Simulation summary

formula; space group; case; functional; remark; result
Ni2GeO4; Fd-3m; (100) surface, ending in half a plane of Ni2O4 over Ge; r2SCAN+U; -; "outer atoms move out from slab middle (Ni) -0.14 Å; outer atoms move out from slab middle (O) 0.09 Å"
rhombohedral CdHgSeS; R3m, rhombohedral; (11-20) surface plane, top layer CdHgSeS, then CdHgSeS; r2SCAN+rVV10; -; "outer atoms move out from slab middle (Hg) -0.44 Å; outer atoms move out from slab middle (Cd) -0.65 Å; outer atoms move out from slab middle (Se) 0.40 Å; outer atoms move out from slab middle (S) -0.02 Å"
C8H12Cu2O8P2; P21/c; (011) surface, ending in H (out of HO) over H (out of CH2O3), O, half a plane of H, 3 H, Cu, H, CHO3 (out of CH2O3), O (out of HO) and CuC; r2SCAN+rVV10; -; outer atoms move out from slab middle (H) -0.96 Å
C2H7GdO8S; P-1; (001) surface, ending in H over H; r2SCAN+rVV10; -; outer atoms move out from slab middle (H) -0.29 Å
orthorhombic VHfP; Pnma, orthorhombic; (001) surface plane, top layer Hf, then P; r2SCAN; -; outer atoms move out from slab middle (Hf) -0.10 Å
tetragonal CdBeGe2As4; I-4, tetragonal; (100) surface plane, top layer half a layer of As, then As; r2SCAN; -; outer atoms move out from slab middle (As) -0.09 Å
cubic perovskite HfSrO3; -; (210) surface plane, top layer half a layer of SrO, then HfO2; r2SCAN; -; "outer atoms move out from slab middle (Sr) -0.45 Å; outer atoms move out from slab middle (O) -0.25 Å"
orthorhombic Mn3Sr4O10; Cmce, orthorhombic; (001) surface plane, top layer half a layer of O, then SrMnO2; r2SCAN+U; -; outer atoms move out from slab middle (O) -0.30 Å
Ca4GeN4; P-1; (010) surface, ending in Ca over Ca and N; r2SCAN; The ionisation energy lies outside the usual range, so it may be wrong; outer atoms move out from slab middle (Ca) -0.56 Å
delafossite AgInO2; R-3m; (11-20) surface, ending in AgInO2 over AgInO2; r2SCAN; -; "outer atoms move out from slab middle (Ag) -0.20 Å; outer atoms move out from slab middle (In) -0.15 Å; outer atoms move out from slab middle (O) 0.00 Å"
trigonal PdSrTeO6; P312, trigonal; (0001) surface plane, top layer half a layer of Sr, then 3 O; r2SCAN; -; outer atoms move out from slab middle (Sr) -0.46 Å
Ag2Ni2TeO6; C2/m; (001) surface, ending in half a plane of Ag over 3 O; r2SCAN+U; -; outer atoms move out from slab middle (Ag) -0.29 Å
orthorhombic CuZr2Si4; Cmcm, orthorhombic; (110) surface plane, top layer Zr, then Si, Si and Cu; r2SCAN; -; outer atoms move out from slab middle (Zr) -0.18 Å
tetragonal BiY2O2; I4/mmm, tetragonal; (001) surface plane, top layer half a layer of Bi, then Y; r2SCAN; -; outer atoms move out from slab middle (Bi) -0.05 Å
triclinic ordered Hf0.75Zr0.25O2; P-1, triclinic; (11-2) surface plane, top layer 2 O, then 2 O and 2 O; r2SCAN; -; outer atoms move out from slab middle (O) 0.00 Å
tetragonal CoSr2N2; I4/mmm, tetragonal; (110) surface plane, top layer CoSr2N2, then CoSr2N2; r2SCAN; -; "outer atoms move out from slab middle (Sr) -0.04 Å; outer atoms move out from slab middle (N) -0.09 Å; outer atoms move out from slab middle (Co) 0.05 Å"